Calculated properties

| Crystal | Space group | Theory | Result |
|---|---|---|---|
| Na3Mg2SbSe6 | C2/m, No. 12 | r2SCAN | electric field gradient Vzz at Mg 0.152 ×10²¹ V/m²; Mg-site field-gradient asymmetry parameter 0.38; unsigned quadrupole coupling constant (QCC) of Mg 0.731 MHz; highest ν_NQR(Mg) 0.214 MHz; electric field gradient Vzz at Sb -0.77 ×10²¹ V/m²; Sb-site field-gradient asymmetry parameter 0.37 |
| NbNiSe3 | P21/m, No. 11 | r2SCAN+rVV10 | reflectivity (450 nm) 37 %; reflectivity (550 nm) 38 %; reflectivity (633 nm) 42 %; reflectivity (650 nm) 42 % |
| Nb4Co5As5 | I-4, No. 82 | r2SCAN | bulk modulus K 170 GPa |
| Sr6RhAu3 | P21/c | r2SCAN | DOS at the Fermi level 0.46 per eV per atom |
| RuPt | R-3m, No. 166 | r2SCAN | interband imaginary permittivity ε″ at 3 eV 18; interband imaginary permittivity ε″ at 5 eV 5.2 |
| barium selenite (BaSeO3) | R3c, No. 161 | r2SCAN | cell volume per atom 16.4 A^3/atom |
| Rb2CeScSe4 | P2/m, No. 10 | r2SCAN+rVV10 | electron band mass 0.83 m_0 |
| CoAu3Al6 | P3m1, No. 156 | r2SCAN | cell volume per atom 16.3 A^3/atom |
| K3SrCm2O6 | C2/m | r2SCAN | Cm spin moment magnitude (with SOC) 5.82 μ_B |
| Cu13MnSn3S16 | P-43n | r2SCAN | magnetic moment 0.00 μB per atom |
| C12H16O7 | P-1, No. 2 | HSE06 | calculated band-gap energy 5.12 eV |
| ZrCrSi | Pnma, No. 62 | r2SCAN | elastic constant C44 110 GPa; elastic constant C55 91.9 GPa; elastic constant C66 125 GPa |
| Cs3SbSe4 | Pnma | r2SCAN+rVV10 shifted to the HSE06 gap | refractive index for 589 nm light polarised parallel to the a-axis 2.31; nb(589 nm) 2.29; c-axis refractive index at 589 nm 2.21 |
| Sn3Se2S2 | C2/m | r2SCAN+rVV10 | conduction-band effective mass along b 0.25 m_0; me* at 15° from the (100) plane normal 0.33 m_0; effective electron mass at 15° to the c direction 2.1 m_0 |
| SrAs2 | Pnma, No. 62 | r2SCAN+rVV10 | 4d-projected local density of states at the Fermi level per eV per strontium atom 0.059; 4s-projected local density of states at the Fermi level per eV per arsenic atom 0.017; 4p-projected local density of states at the Fermi level per eV per arsenic atom 0.11 |
| TlScGa2Br6 | R3, No. 146 | r2SCAN+rVV10 | calculated lowest direct bandgap 2.38 eV; calculated electronic band gap Eg with SOC included 2.22 eV |